r²SCAN predicts that Eu3S4 (I-43d) has a Fermi-level density of states of 1.49 per eV per atom. r²SCAN gives La3Ni2 (C2/m, No. 12) a Fermi-level density of states of 0.79 per eV per atom.